compound & space group & case & theory & remark & result \\
\hline
GaAlNP & Pmm2 & -1% uniaxial strain along [100] & PBE & - & unit-cell parameter a 3.475 angstrom; b-axis lattice constant 3.572 angstrom; c-axis length 4.976 angstrom; ρ_calc 3.809 g/cc; average nearest-neighbor distance 2.078 angstrom; shortest N nearest-neighbour distance 1.966 angstrom \\
tin carbide (SnC) & P63mc, hexagonal & at 16 GPa & PET-OMat-S (machine-learned potential) & - & average volume per atom 14.8 Å³ per atom \\
SeTeZr & - & freestanding sheet, -1.6% uniaxial strain in its plane, at right angles to a shortest lattice vector & PET-OMat-S (machine-learned potential) & - & E_strained − E_unstrained 1.589 meV per atom; σ_2D (uniaxial, tensile positive) -0.714 N/m \\
LiLaPbP2 & Pmmm & -0.75% biaxial strain in the (001) plane & PBE & - & average volume per atom 22.0 Å³ per atom \\
CoNi3Si4Ti4 & Pm, monoclinic & -1% biaxial strain in the (001) plane & LDA & - & theoretical energy gap 0.00 eV \\
scandium niobate (ScNbO4) & Cmmm, orthorhombic & - & MACE-MPA-0+D3(BJ) (machine-learned potential) & - & formation energy from the elements -3.17 eV per atom \\
S6SnTiV & - & freestanding sheet & r²SCAN+rVV10 & - & N(E) within ~0.2 eV of E_F 0.469 states/eV per atom \\
MoS3TeTi & P3m1, trigonal & - & PBEsol & - & N(E) within ~0.2 eV of E_F 0.626 states/eV per atom; spin polarisation of the electronic states near the Fermi level 32.74 %; maximum atom-resolved spin moment 0.300 Bohr magnetons \\
nickel monoaluminide (NiAl) & P-6m2, hexagonal & on the lattice of NiPt & PBEsol & - & net magnetic moment μ 0.00 μB per atom \\
CSi9 & I-4m2, tetragonal & - & SevenNet-l3i5 (machine-learned potential) & - & lowest q = 0 optical phonon frequency ν_opt (minus sign if imaginary) 109.1 cm-1 \\
Na2TaNbO6 & R3 & - & RPBE & doubtful & hole effective mass (harmonic mean over directions) 2.498 mₑ \\
HfO4V & P21, monoclinic & spins ferromagnetic & PBE & - & maximum atom-resolved spin moment 0.826 Bohr magnetons \\
MoSi6W2 & C222, orthorhombic & -3.6% biaxial strain in the (010) plane, other dimensions held & LDA & - & average nearest-neighbor distance 2.461 angstrom; shortest Si nearest-neighbour distance 2.454 angstrom; largest Si–ligand distance in the first coordination shell 2.670 angstrom \\
MoSSe & P-6m2 & +1% biaxial strain in the (0001) plane & GLLB-SC & - & theoretical minimum direct band gap 0.919 eV \\
Al2Ge2S3Se2 & P3m1, trigonal & - & LDA & - & formation energy from the elements -0.67 eV per atom \\
ScInN2 & P-4m2 & - & PET-OMat-S+D3(BJ) (machine-learned potential) & - & formation energy from the elements -0.89 eV per atom \\